{"formula": "Sn5S3Se7", "sg": "Cm", "case": "+3.6% shear strain between [010] and [100]", "xc": "r²SCAN+D3(BJ)", "theoretical E_g (direct) [eV]": 1.079}